{"compound": "wurtzite GaN", "space_group": "P63mc", "system": "W on Ga's site, charge +2, spin 1/2, about Cs symmetry, nucleus: Ga with 4 N at 1.92 to 2.01 Å, 3.23 Å from the atom with the most spin", "method": "HSE", "⁶⁹Ga nuclear quadrupole coupling eQV_zz/h [MHz]": 24.9, "asymmetry parameter η": 0.38, "atomic spin population (Voronoi partitioning) [electrons]": 0.015, "integrated s spin density inside the atomic PAW sphere [electrons]": 0.007, "N_p↑ − N_p↓ in the atom's PAW sphere [electrons]": 0.010, "d contribution to the site's PAW-sphere spin magnetisation [electrons]": 0.002}
{"compound": "B1 magnesium monoxide", "system": "defect pair of a gallium-for-magnesium substitution and a nitrogen-for-oxygen substitution, charge -1, spin 1/2, about C4v symmetry, nucleus: Ga with 1 N at 1.90 Å and 4 O at 2.22 Å, part of the defect and with the most spin", "method": "r2SCAN on HSE06 geometries", "remark": "this charge is never the stable one", "⁶⁹Ga nuclear quadrupole coupling eQV_zz/h [MHz]": -64.6, "atomic spin population (Voronoi partitioning) [electrons]": 0.400}